Computed values

Task: estimate the DD-PBE0 on HSE06 geometries result for iridium at the zirconium position (Ir(Zr)) in m-ZrO2 (charge -2, spin 1/2, about C1 symmetry, nucleus: Zr with 7 O at 2.05 to 2.22 Å, 3.58 Å from the atom with the most spin) (remark: not checked against measurements; this charge is never the stable one).
Answer: quadrupole coupling eQVzz/h of ⁹¹Zr -20.2 MHz